Simulation summary

| formula | symmetry | method | result |
|---|---|---|---|
| Cs4BiSbCl12 | I41/amd | r²SCAN with spin–orbit coupling | valence spin splitting 0.00 meV; valence spin splitting coefficient α 0.00 eV Å; conduction spin splitting 0.00 meV; conduction spin splitting coefficient α 0.00 eV Å |
| LuK₃As₂ | Ibam | r²SCAN with spin–orbit coupling | valence spin splitting 0.00 meV; valence spin splitting coefficient α 0.00 eV Å; conduction spin splitting 0.00 meV; conduction spin splitting coefficient α 0.00 eV Å |
| ordered NaI<sub>0.8</sub>Br<sub>0.2</sub> | #139 | r²SCAN with spin–orbit coupling | valence spin splitting 0.00 meV; valence spin splitting coefficient α 0.00 eV Å; conduction spin splitting 0.00 meV; conduction spin splitting coefficient α 0.00 eV Å |
| K<sub>2</sub>CdGeSe<sub>4</sub> | #82 | r²SCAN with spin–orbit coupling | valence spin splitting 21 meV; valence spin splitting coefficient α 0.26 eV Å; conduction spin splitting 0.00 meV |
| α-BBO (BaB<sub>2</sub>O<sub>4</sub>) | - | r²SCAN with spin–orbit coupling | valence spin splitting 0.00 meV; valence spin splitting coefficient α 0.00 eV Å; conduction spin splitting 0.00 meV; conduction spin splitting coefficient α 0.00 eV Å |
| K<sub>2</sub>NHS<sub>2</sub>O<sub>6</sub> | #15 | r²SCAN with spin–orbit coupling | valence spin splitting 0.00 meV; valence spin splitting coefficient α 0.00 eV Å; conduction spin splitting 0.00 meV; conduction spin splitting coefficient α 0.00 eV Å |
| In5As3Se3 | Pmm2 | r²SCAN with spin–orbit coupling | valence spin splitting 6 meV; valence spin splitting coefficient α 0.27 eV Å; conduction spin splitting 0.00 meV |
| KAuS | Cmcm | r²SCAN with spin–orbit coupling | valence spin splitting 0.00 meV; valence spin splitting coefficient α 0.00 eV Å; conduction spin splitting 0.00 meV; conduction spin splitting coefficient α 0.00 eV Å |
| Rb2Cu2ZrTe4 | C222 | r²SCAN with spin–orbit coupling | valence spin splitting 10 meV; valence spin splitting coefficient α 0.17 eV Å; conduction spin splitting 0.00 meV; conduction spin splitting coefficient α 0.16 eV Å |
| SrPbCdO<sub>2</sub>Cl<sub>2</sub> | #8 | r²SCAN with spin–orbit coupling | valence spin splitting 5 meV; valence spin splitting coefficient α 0.11 eV Å; conduction spin splitting 82 meV |
| Cd(SH)2 | P-1 | r²SCAN with spin–orbit coupling | valence spin splitting 0.00 meV; valence spin splitting coefficient α 0.00 eV Å; conduction spin splitting 0.00 meV; conduction spin splitting coefficient α 0.00 eV Å |
| C<sub>4</sub>H<sub>2</sub>N<sub>2</sub>O<sub>4</sub> | #19 | r²SCAN with spin–orbit coupling | valence spin splitting 0.00 meV; conduction spin splitting 0.00 meV |
| AgSb2F11 | I4/mcm | r²SCAN with spin–orbit coupling | valence spin splitting 0.00 meV; valence spin splitting coefficient α 0.00 eV Å; conduction spin splitting 0.00 meV; conduction spin splitting coefficient α 0.00 eV Å |
| Sr4PtTi3O12 | P4/m | r²SCAN with spin–orbit coupling | valence spin splitting 0.00 meV; valence spin splitting coefficient α 0.00 eV Å; conduction spin splitting 0.00 meV; conduction spin splitting coefficient α 0.00 eV Å |
| C<sub>20</sub>H<sub>24</sub> | #148 | r²SCAN with spin–orbit coupling | valence spin splitting 0.00 meV; valence spin splitting coefficient α 0.00 eV Å; conduction spin splitting 0.00 meV; conduction spin splitting coefficient α 0.00 eV Å |
| C<sub>6</sub>H<sub>14</sub>O | #12 | r²SCAN with spin–orbit coupling | valence spin splitting 0.00 meV; valence spin splitting coefficient α 0.00 eV Å; conduction spin splitting 0.00 meV; conduction spin splitting coefficient α 0.00 eV Å |
| Na<sub>4</sub>P<sub>2</sub>S<sub>6</sub> | #12 | r²SCAN with spin–orbit coupling | valence spin splitting 0.00 meV; valence spin splitting coefficient α 0.00 eV Å; conduction spin splitting 0.00 meV; conduction spin splitting coefficient α 0.00 eV Å |
| Mg2In2Se4S | P-3m1 | r²SCAN with spin–orbit coupling | valence spin splitting 0.00 meV; valence spin splitting coefficient α 0.00 eV Å; conduction spin splitting 0.00 meV; conduction spin splitting coefficient α 0.00 eV Å |
| C8H18F6O6P2S2 | R-3m | r²SCAN with spin–orbit coupling | valence spin splitting 0.00 meV; valence spin splitting coefficient α 0.00 eV Å; conduction spin splitting 0.00 meV; conduction spin splitting coefficient α 0.00 eV Å |
| BaAs2O6 | C2/c | r²SCAN with spin–orbit coupling | valence spin splitting 0.00 meV; valence spin splitting coefficient α 0.00 eV Å; conduction spin splitting 0.00 meV; conduction spin splitting coefficient α 0.00 eV Å |
| RbK2InBr4 | P2/m | r²SCAN with spin–orbit coupling | valence spin splitting 0.00 meV; valence spin splitting coefficient α 0.00 eV Å; conduction spin splitting 0.00 meV; conduction spin splitting coefficient α 0.00 eV Å |
| LiBC<sub>2</sub>O<sub>4</sub>F<sub>2</sub> | #63 | r²SCAN with spin–orbit coupling | valence spin splitting 0.00 meV; valence spin splitting coefficient α 0.00 eV Å; conduction spin splitting 0.00 meV; conduction spin splitting coefficient α 0.00 eV Å |
| Na<sub>2</sub>TlAg<sub>3</sub>Br<sub>6</sub> | #12 | r²SCAN with spin–orbit coupling | valence spin splitting 0.00 meV; valence spin splitting coefficient α 0.00 eV Å; conduction spin splitting 0.00 meV; conduction spin splitting coefficient α 0.00 eV Å |
| Pb7Cl2F12 | P-6 | r²SCAN with spin–orbit coupling | valence spin splitting 0.00 meV; conduction spin splitting 250 meV |
| TlScF4 | C2/c | r²SCAN with spin–orbit coupling | valence spin splitting 0.00 meV; valence spin splitting coefficient α 0.00 eV Å; conduction spin splitting 0.00 meV; conduction spin splitting coefficient α 0.00 eV Å |
| C<sub>12</sub>H<sub>9</sub>ClN<sub>4</sub>O<sub>6</sub> | #4 | r²SCAN with spin–orbit coupling | valence spin splitting 0.00 meV; conduction spin splitting 0.00 meV |
| P4O7S | P-1 | r²SCAN with spin–orbit coupling | valence spin splitting 0.00 meV; valence spin splitting coefficient α 0.00 eV Å; conduction spin splitting 0.00 meV; conduction spin splitting coefficient α 0.00 eV Å |
| C<sub>13</sub>H<sub>10</sub>Cl<sub>5</sub>NO | #2 | r²SCAN with spin–orbit coupling | valence spin splitting 0.00 meV; valence spin splitting coefficient α 0.00 eV Å; conduction spin splitting 0.00 meV; conduction spin splitting coefficient α 0.00 eV Å |
| HgGeI<sub>4</sub> | #12 | r²SCAN with spin–orbit coupling | valence spin splitting 0.00 meV; valence spin splitting coefficient α 0.00 eV Å; conduction spin splitting 0.00 meV; conduction spin splitting coefficient α 0.00 eV Å |
| BiAsN | #8 | r²SCAN with spin–orbit coupling | valence spin splitting 79 meV; conduction spin splitting 110 meV |
| CsTl<sub>2</sub>IF<sub>2</sub> | #11 | r²SCAN with spin–orbit coupling | valence spin splitting 0.00 meV; valence spin splitting coefficient α 0.00 eV Å; conduction spin splitting 0.00 meV; conduction spin splitting coefficient α 0.00 eV Å |
| KAg<sub>2</sub>InCl<sub>6</sub> | #146 | r²SCAN with spin–orbit coupling | valence spin splitting 12 meV; valence spin splitting coefficient α 0.15 eV Å; conduction spin splitting 0.00 meV |